Simulation summary

1. amorphous indium gallium oxide with an atomic In:Ga ratio of 3:1, O atom (bonded to 3 In and 1 Ga; 3.21 Å from the defect) at an O vacancy (charge +2; the missing O was bonded to 3 In; nearest metals In at 2.4 Å, In at 2.6 Å, In at 2.8 Å, In at 2.8 Å and Ga at 2.9 Å): LAK on r2SCAN geometries (remark: such values missed their lab check; a learned potential made the glass) ¹⁷O C_Q -2.07 MHz